Na3TbCl6 in R-3 by DFT-r2SCAN (remark: 4f moments left out) → net magnetization 0.00 μB per atom